First-principles data

Crystal & Space group & System & Theory & Result & observed \\
\hline
Zr4Al2CN & P-3m1 & - & PET-OMat-S (machine-learned potential) & frequency of the lowest Γ-point optical mode (negative values denote imaginary frequencies) 66.15 cm^-1 & - \\
ordered Sn₀.₂₅Si₀.₇₅ & P3m1, No. 156 & pressurized to 2 GPa & GFN1-xTB (tight binding) & frequency of the lowest Γ-point optical mode (negative values denote imaginary frequencies) 47.06 cm^-1 & - \\
α-B & R-3m & +3.6% shear strain between [1-100] and [0001] & GGA-PBEsol & frequency of the lowest Γ-point optical mode (negative values denote imaginary frequencies) 487.6 cm^-1; direction-averaged optical dielectric constant 9.601; static refractive index n(0) averaged over directions 3.099 & unstrained B (beta-rhombohedral, R-3m): electronic permittivity = 8.4 (polycrystal, short-wavelength side of the 21 um absorption band); unstrained B (phase not stated): refractive index = 3.4 \\
Sb₂Te₃ & - & two-dimensional crystal, biaxial in-plane strain ε = -2% & GGA-PBE & frequency of the lowest Γ-point optical mode (negative values denote imaginary frequencies) 44.94 cm^-1 & - \\
Mg₃Zr₂O₇ & Cmc2₁, No. 36 & - & SevenNet-0 (machine-learned potential) & frequency of the lowest Γ-point optical mode (negative values denote imaginary frequencies) 31.30 cm^-1 & - \\
WGeSi & I4mm & at 3 GPa & PET-OMat-S (machine-learned potential) & frequency of the lowest Γ-point optical mode (negative values denote imaginary frequencies) 180.0 cm^-1 & - \\
ordered K₀.₅Rb₀.₅SnI₃ & P4/mmm, No. 123 & - & PET-OMat-S (machine-learned potential) & frequency of the lowest Γ-point optical mode (negative values denote imaginary frequencies) -44.82 cm^-1 & - \\
Ti₂MnOs & Fm3̄m, No. 225 & pressurized to 4.5 GPa & GGA-PBE & frequency of the lowest Γ-point optical mode (negative values denote imaginary frequencies) 206.8 cm^-1 & - \\